Computed values

rhombohedral PbSi4C5 [R3m, #160]
functional: PBE+D3
calculated energy of the lowest unoccupied state relative to the highest occupied state: 0.000 eV

trigonal ordered Ga0.5Al0.5Bi [P3m1, #156], (11-20)-oriented surface, 8.9 Å thick
functional: SevenNet-l3i5 (machine-learned potential)
surface formation energy: 0.31 J/m^2